{"formula": "tetragonal GaRhSr (100) surface", "sg": "P4/nmm", "case": "t_film = 13.1 Å", "xc": "DFT (r2SCAN)", "γ_surf [J/m2]": 1.03}
{"formula": "orthorhombic SnGa3Ni4Sr2", "sg": "C222", "case": "zinc replacing nickel (Zn_Ni) (site 2 of 3), 1-in-12 replacement", "xc": "hybrid DFT (HSE06)", "energy of substitution [eV]": 0.34}
{"formula": "trigonal Cu3Ag2Co (10-10) surface", "sg": "P-3m1", "case": "t_film = 6.9 Å", "xc": "EAM (force field)", "γ_surf [J/m2]": 1.30}
{"formula": "YScSi", "sg": "I4/mmm", "xc": "LDA (VWN)", "calculated electronic band gap [eV]": 0.00}
{"formula": "hexagonal Zn3S2Te", "sg": "P6_3mc", "xc": "optPBE-vdW", "remark": "doubtful: the gap is so narrow that the bands may be inverted", "hole effective mass mh* harmonically averaged over directions [m₀]": 0.279}
{"formula": "orthorhombic ordered K0.5Li0.5Br", "sg": "Cmcm", "xc": "DFT (r2SCAN)", "calculated maximum gap around the Fermi energy [eV]": 5.136, "calculated electronic gap between occupied and empty levels [eV]": 5.136}
{"formula": "tetragonal CrOF3", "sg": "P4_1", "xc": "HLE16", "highest spin magnetic moment among all atomic sites [μ_B]": 1.773}
{"formula": "tetragonal ordered ZnSi0.5Ge0.5P2", "sg": "I-4", "case": "neutral zinc-on-germanium antisite (Zn_Ge), 40-atom cell, chemical potentials of the pure elements", "xc": "SevenNet-l3i5 (machine-learned potential)", "formation enthalpy [eV]": -0.13}
{"formula": "monoclinic TiHf2GeO8", "sg": "P2/m", "case": "neutral oxygen-site vacancy (V_O) (next to 2 Ge and 1 Hf), 24-atom cell, chemical potentials of the pure elements", "xc": "hybrid DFT (HSE06)", "formation enthalpy [eV]": 5.20}
{"formula": "Y3ScAl4", "sg": "P4/mmm", "xc": "OFR2", "DOS near EF (about ±0.4 eV) [states/eV per atom]": 0.485}
{"formula": "hexagonal SnPd2Sc", "sg": "P6_3/mmc", "xc": "r2SCAN+SOC", "DOS near EF (about ±0.2 eV) [states/eV per atom]": 0.467}
{"formula": "Pd3Ta", "case": "slab cut parallel to the (10-10) plane, ~14 Å thick ({10-10} of the parent hexagonal lattice)", "xc": "hybrid DFT (HSE06)", "calculated electronic band gap [eV]": 0.00}